Calculated properties

B2GP-PLYP-D3(BJ)//ωB97X-D3(BJ) gives the gas-phase dissociative ionization e⁻ + RhCp(vtms) → Rh(vtms) + Cp⁺ + 2 e⁻ (vtms: vinyltrimethylsilane) (remark: not checked against measurements) a thermochemical threshold at 0 K of 12.09 eV. transition-state theory with Eckart tunneling on PBE0-D3(BJ)//ωB97X-D3(BJ) gives the gas-phase ligand substitution of Ta(CH3)3Cl2 with SiH3N(CH3)2, giving Ta(N(CH3)2)(CH3)3Cl and releasing SiH3Cl (remark: not checked against measurements) a log₁₀[k_∞(100 °C)/(cm³ molec⁻¹ s⁻¹)] of -27.3, a log₁₀[k_∞(200 °C)/(cm³ molec⁻¹ s⁻¹)] of -25.0, a log₁₀[k_∞(300 °C)/(cm³ molec⁻¹ s⁻¹)] of -23.4 and a log₁₀[k_∞(400 °C)/(cm³ molec⁻¹ s⁻¹)] of -22.3. PBE0-D3(BJ)/SMD//B3LYP-D4 gives the cleavage of the Sn–O bond in the tin-oxo resist model cluster Sn(CH3)(OH)2-OSn(OH)2CH3 by aqueous HF (explicit solvation by 3 further H2O, 1 mol dm⁻³ etchant, mechanism in which the metal first coordinates the new ligand) (remark: this method missed its lab check; the metal has fewer neighbors than in many solids, so may react far more easily than its film; the metal may hold too few waters; ωB97M-V's barriers on metals are below measured ones; forms with a further bridge, which can be much lower, were left out) an activation free energy at 25 °C (largest rise from the reactants or any earlier minimum) of 22.9 kJ mol⁻¹ and a decadic logarithm of the Eyring–Polanyi rate per bond in s⁻¹ at 25 °C with etchant at 1 mol dm⁻³ of 8.8. TASK gives interstitial Si near the interface of HfO2/SiO2 on Si(001) (2.6 Å into the amorphous SiO2 from interface 1, the upper (001) face of Si against SiO2, bonded to 2 O at charge +2, bonded to 1 O + 2 Si at charge -2) (remark: one site in one model; includes a wider rearrangement of the stack; the defect moves or rebonds away from this site; not converged with the cell's size; the same calculation in HSE06 missed its lab check) an E(-1/-2) − E_V, with E_V of Si of 0.41 eV. PBEsol on HSE06 geometries predicts that Cu on Zn's site next to In on Zn's site in wurtzite ZnO (P63mc) (charge +1, spin 1/2, about C1 symmetry, nucleus: In with 4 O at 2.03 to 2.06 Å, part of the defect, 3.39 Å from the atom with the most spin) (remark: rough, as it's sensitive to the k-mesh; the isotropic part lacks core polarization) has an indium-115 isotropic HFC constant of -18.0 MHz and an axial hyperfine parameter b for indium-115 (with A∥ = a + 2b) of 0.37 MHz. ωB97M-V/SMD//B3LYP-D4 predicts that the cleavage of the Hf-O bond in HfF3-OSi(OH)3 (a model cluster for Hf silicate) by aqueous H3PO4 (explicit solvation by 3 further H2O, 1 mol dm⁻³ etchant, mechanism in which the metal first coordinates the new ligand) (remark: this method missed its lab check; includes the metal's uptake of water; the metal may hold too few waters; forms with a further bridge, which can be much lower, were left out) has a ΔG‡(TS1) vs. separated reactants (Hf–O formation, 25 °C) of -54.1 kJ mol⁻¹ and a ΔG for forming the first intermediate, with the bond unbroken and a new non-water ligand on the metal, from the separate reactants at 25 °C of -59.5 kJ mol⁻¹. r2SCAN on HSE06 geometries gives Os incorporated on the Si sublattice in α-quartz SiO2 (P3221, trigonal) (charge -1, spin 3/2, about C2 symmetry, nucleus: O with 2 Si at 1.61 to 1.63 Å, 3.47 Å from the atom with the most spin, mean of 2 alike) (remark: in a test radical the isotropic part was over 25% off the all-electron value) a ¹⁷O A_iso of 0.50 MHz and a ¹⁷O dipolar hyperfine coupling T (A∥ = a_iso + 2T) of -0.21 MHz. RPBE on rescaled r2SCAN geometries gives (111) cleavage through a layer of substitutional Sn on Ir sites in Ir (Fm-3m, cubic) (1 Sn per 4 primitive in-plane unit cells (planar density 3.91 × 10¹⁴ cm⁻²), electrically neutral cell, fracture plane between layers initially 2.22 Å apart) (remark: not checked against measurements) a relaxed work of separation W_sep (both surfaces combined) of 3.12 J/m^2. DD-RSH-CAM gives Ta incorporated on the Al sublattice in Al8SbAs7 (F-43m, cubic) (ordered-alloy host, Wyckoff position 16e, coordinated by 4 As atoms (mean bond length 2.48 Å)) a nearest-neighbor Ta-As distance (charge state +2) of 2.49 Å, a Ta off-site displacement, q = +2 of 0.06 Å, a nearest-neighbor Ta-As distance (charge state +1) of 2.53 Å, a Ta off-site displacement, q = +1 of 0.03 Å, a nearest-neighbor Ta-As distance (charge state 0) of 2.56 Å and a Ta off-site displacement, q = 0 of 0.01 Å. RPBE gives a Ge-centred dangling bond with Si₂Ge back-bonds near the SiO2/Si0.5Ge0.5(001) interface with Si0.5Ge0.5 at its own relaxed lattice constant (1.4 Å into the Si0.5Ge0.5 from interface 1, total charge 0, reaction: Ge• + H2O → Ge-OH + H) (remark: one path at one site in one model; the released atom ends up bonded, not free; not checked against measurements) an energy of reaction (final minus initial state) of 0.80 eV. transition-state theory on rev-vdW-DF2 with r2SCAN+rVV10's prefactor predicts that Ti₁ on 1.5% biaxially strained (tensile) monolayer WSe2 (remark: the same calculation in r2SCAN+rVV10 missed its lab check on barriers; a closer site of lower spin may have been missed) has a surface-diffusion hop rate per path, lowest-barrier direction, 25 °C of 340000 s⁻¹, a surface-diffusion hop rate per path, lowest-barrier direction, 100 °C of 1.2e+07 s⁻¹, a surface-diffusion hop rate per path, lowest-barrier direction, 250 °C of 7e+08 s⁻¹ and a surface-diffusion hop rate per path, lowest-barrier direction, 400 °C of 6.7e+09 s⁻¹. rev-vdW-DF2//r2SCAN+rVV10 gives Ru(EtCp)2 adsorbed on fluorinated anatase TiO2(101), with 5.2 terminal F and 5.2 bridging F per nm² (adsorbed without dissociation, 0.86/nm²) (remark: not checked against measurements; the gap nearly closes, so it's sensitive to the cell and method) an adsorption energy, defined as E(adsorbate/surface) − E(surface) − E(free adsorbate) of -1.11 eV.